Calculated properties

Task: estimate the r²SCAN+rVV10//rev-vdW-DF2 result for the decomposition step of surface-bound cyclic C(CC)CCH(O)CHCHCH to cyclic C(CC)CCH(O)CCHCH plus adsorbed H on Mo(111) (remark: the same calculation in rev-vdW-DF2 missed its lab check).
Answer: E_TS − E_IS, with the adsorbed reactant as initial state 1.38 eV